CHCHCCH2O(a) → CHCHCCHO(a) + H(a) on the Ru(10-15) facet / rev-vdW-DF2 (remark: not checked against measurements) / reaction energy E_rxn, non-interacting separate adsorbates: -0.42 eV
scission of surface-bound COH into surface-bound OH and a carbon adatom on Mo(321) / r2SCAN+rVV10//rev-vdW-DF2 (remark: not checked against measurements) / reaction energy E_rxn, non-interacting separate adsorbates: -1.92 eV
a-SiO2 slab with 4.1 surface OH per nm², reaction O-H* + CCTBA → O-Co2(CO)6(C6H10·H)* (CCTBA = dicobalt hexacarbonyl tert-butylacetylene), in-plane cell area 1.45 nm² / HSE06-D3(BJ)//r2SCAN+rVV10 (remark: not checked against measurements; one patch of a glass that a learned potential made; the reference surface relaxed to a lower form; the slab has a lower form) / reaction energy with the products still adsorbed, referenced to the separated reactants: -0.52 eV